LDA on r²SCAN+rVV10 geometries gives a slab model of the orthorhombic Pca21 Hf₀.₅Zr₀.₅O₂ (010) surface (free-standing, 12 cation layers) (bare faces, alternately stacked Hf and Zr planes, polar direction parallel to c) (remark: not checked against measurements) an E_surf (mean of both faces) of 2.02 J/m², a ΔE_tot w.r.t. the bulk P21/c phase of 322.4 meV per cation, a total energy of the corresponding bulk phase relative to the bulk m-phase (P21/c) of 43.3 meV per cation and a magnitude of the vacuum-level offset between the two faces of 0.00 eV.
HSE06 on r²SCAN+rVV10 geometries predicts that a slab model of the tetragonal ZrO₂ (101) surface (P42/nmc, free-standing, 3 cation layers) (Miller indices refer to a 3.6 × 3.6 × 5.2 Å cell, 4 O per 45 Å² cell on each surface replaced by 2 F each) (remark: not checked against measurements; it may have no barrier to the lower form; only metastable) has an E_surf (mean of both faces, relative to the crystal and free HF and H2O at 0 K) of -0.66 J/m², a relative energy (references: monoclinic P21/c bulk, free HF and free H₂O, 0 K) of -217.8 meV per cation, a reaction energy relative to the bare film per O replaced by 2 F, consuming HF and releasing H₂O (negative if favorable) of -1.284 eV, a magnitude of the vacuum-level offset between the two faces of 0.01 eV and an ionisation potential shift relative to the clean slab (measured from the bulk valence band maximum, averaged over the two faces) of 2.91 eV.
r²SCAN+rVV10 predicts that an unsupported (001) nanosheet comprising 6 cationic layers of orthorhombic Pbcn-HfO₂ (indices in the a, b, c = 4.9, 5.7, 5.2 Å setting, adsorbate-free) (remark: not checked against measurements) has an E_surf (mean of both faces) of 2.02 J/m², a ΔE_tot w.r.t. the bulk P21/c phase of 708.1 meV per cation, a total energy of the corresponding bulk phase relative to the bulk m-phase (P21/c) of 120.4 meV per cation and a magnitude of the vacuum-level offset between the two faces of 0.00 eV.
rev-vdW-DF2 predicts that the (111) surface plane of Ni₂Si in #62 (outer planes as cut: Si/Ni2/Si/Si at depths of 0.0/0.2/0.4/0.6 Å, axes: 5.0 × 3.7 × 7.0 Å) (remark: not checked against measurements) has an E_surf (at mid-range chemical potentials) of 2.29 J/m², an E_surf (Si-poor limit) of 2.36 J/m² and an E_surf (Si-rich limit) of 2.22 J/m².
r²SCAN+rVV10 predicts that an unsupported (101) slab of rutile TiO₂ (space group P42/mnm) containing 6 cation layers (1 adsorbed NH₃ per face in a 2×1 cell (50 Å²)) (remark: not checked against measurements) has an E_surf (mean of both faces, relative to the crystal and free NH3 at 0 K) of 0.97 J/m².
LDA on r²SCAN+rVV10 geometries gives a substrate-free film of 10 cation layers cut parallel to (11-20) from a wurtzite-type GaN crystal (P63mc) (biaxial strain ε = +2%, bare surfaces) (remark: not checked against measurements) an E_surf (mean of both faces, relative to the equally strained crystal) of 1.90 J/m², an energy relative to the bulk wurtzite (P63mc) phase without strain of 395.8 meV per cation, an energy of the equally strained crystal that it was cut from relative to the bulk wurtzite (P63mc) phase without strain of 42.4 meV per cation and a magnitude of the vacuum-level offset between the two faces of 0.00 eV.
r²SCAN+rVV10//rev-vdW-DF2 predicts that the (010) surface of IrSi in Pnma (axes: 5.6 × 3.3 × 6.3 Å) (remark: not checked against measurements) has an E_surf of 2.37 J/m².
r²SCAN+rVV10 predicts that an unsupported (101) slab of rutile GeO₂ (space group P42/mnm) containing 6 cation layers (1 adsorbed H₂O per face in a 2×1 cell (46 Å²)) (remark: this method missed its lab check) has an E_surf (mean of both faces, relative to the crystal and free H2O at 0 K) of 1.45 J/m² and an adsorption energy per H₂O relative to the bare film (negative if favorable) of -1.789 eV.
LDA on rescaled PBEsol geometries gives the (111) surface plane of Ir in #225 (reconstruction not included) (remark: not checked against measurements) an E_surf of 2.81 J/m².
r²SCAN+rVV10 on rescaled PBEsol geometries gives the (113) surface plane of NiSi₂ (fluorite structure, unreconstructed, terrace ending in a whole Si-Ni-Si layer, vicinal to (111), lowest-energy edge termination in PBEsol at midway chemical potentials, whose least coordinated atom is Si with 5 neighbours, stoichiometric) (remark: not checked against measurements) an E_surf of 1.61 J/m².
optB88-vdW//rev-vdW-DF2 gives the (110) surface plane of Al₃Ti in #139 (outer planes as cut: AlTi/Al2/AlTi/Al2 at depths of 0.0/1.4/2.7/4.1 Å, axes: 3.8 × 3.8 × 8.6 Å) (remark: not checked against measurements) an E_surf (at mid-range chemical potentials) of 2.32 J/m².
rev-vdW-DF2 gives the (201) surface plane of RhSi in #62 (outer planes as cut: RhSi/RhSi/Rh/Si at depths of 0.0/1.0/1.3/1.6 Å, axes: 5.6 × 3.1 × 6.4 Å) (remark: not checked against measurements) an E_surf of 2.42 J/m².
r²SCAN+rVV10 on rescaled PBEsol geometries predicts that the (2-1-10) surface of Ru in P63/mmc (unreconstructed, terrace ending in a close pair of planes, vicinal to (10-10), second lowest-energy edge termination in PBEsol, whose least coordinated atom is Ru with 5 neighbours) (remark: not checked against measurements) has an E_surf of 4.07 J/m².